{"compound": "amorphous Al2O3 surface bearing 7.2 OH groups per nm²", "system": "reaction O-H* + Hf(NMe2)4 → O-Hf(NMe2)3* + HNMe2 (Hf(NMe2)4 = tetrakis(dimethylamido)hafnium) at a full inhibitor layer of acetic acid (bound by AcOH + OH* → C2H3O2* + H2O; 5.4 per nm²), surface cell area 1.11 nm²", "method": "r2SCAN+rVV10", "remark": "not checked against measurements; one patch of a glass that a learned potential made; the reference layer relaxed to a lower form; the slab has a lower form", "transition-state energy (relative to the separated reactants) [eV]": 1.08, "activation barrier (from the adsorbed state) [eV]": 2.09}
{"compound": "amorphous HfO2 surface bearing 6.7 OH groups per nm²", "system": "reaction [C4H9S]* + MoCl5 → Cl* + [C4H9S]MoCl4 at a full inhibitor layer of butanethiol (bound by BuSH + OH* → C4H9S* + H2O; 3.3 per nm²), surface cell area 1.19 nm²", "method": "r2SCAN+rVV10", "remark": "not checked against measurements; an unconfirmed saddle; one patch of a glass that a learned potential made", "transition-state energy (relative to the separated reactants) [eV]": -1.20, "activation barrier (from the adsorbed state) [eV]": 0.43}
{"compound": "(0001) surface of wurtzite CoO bearing 5.7 bridging OH groups per square nanometre, representing cobalt native oxide", "system": "reaction O-H* + Hf(NEtMe)4 → O-Hf(NEtMe)3* + HNEtMe (Hf(NEtMe)4 = tetrakis(ethylmethylamido)hafnium), surface cell area 1.40 nm²", "method": "rev-vdW-DF2//r2SCAN+rVV10", "remark": "r2SCAN+rVV10 missed its lab check on barriers; this method nearly closes the oxide's gap", "transition-state energy (relative to the separated reactants) [eV]": -1.66}
{"compound": "clean copper (111) surface", "system": "reaction HfCp(NMe2)3 → C11H22HfN3* + H* (by C-H scission; HfCp(NMe2)3 = (cyclopentadienyl)tris(dimethylamido)hafnium) at a full inhibitor layer of trichloro(propyl)silane (bound by Si(nPr)Cl3 → SiC3H7Cl2* + Cl*; 2.0 per nm²), less one molecule per cell,, surface cell area 1.48 nm²", "method": "r2SCAN+rVV10", "remark": "not checked against measurements; an unconfirmed saddle; the inhibitors move aside, over an unknown barrier", "transition-state energy (relative to the separated reactants) [eV]": -0.76, "activation barrier (from the adsorbed state) [eV]": 0.76, "shift of the transition-state energy by the inhibitor (inhibited less uninhibited surface, each at its best site) [eV]": -0.12}